Task: estimate the r2SCAN+rVV10 result for the band of the bend of NH bonded to C and Hf (mixed with the bend of CH bonded to two C; C-C stretch of CH bonded to two C; the higher in wavenumber of 2 such; one mode per cell) at the reacting site after the step OH* + aniline → NHPh* + H2O on hydroxyl-terminated monoclinic HfO₂(1̄11) with 2.3 terminal and 2.3 bridged OH per nm² (supercell cross-section 1.3 nm²) (remark: not checked against measurements; the product may have lower forms).
Answer: integrated IR absorption intensity per cell, polarised along the surface normal 19 km/mol

Q: What does rev-vdW-DF2 give for CH2 adsorbed on Si-terminated CoSi2(111) precovered with 16.1 Si per nm² (1.12 nm² cell)?
A: The shortest C-Si distance (adsorbate C, surface Si) is 1.99 Å and the intramolecular C–H bond length of the adsorbed species is 1.10 Å.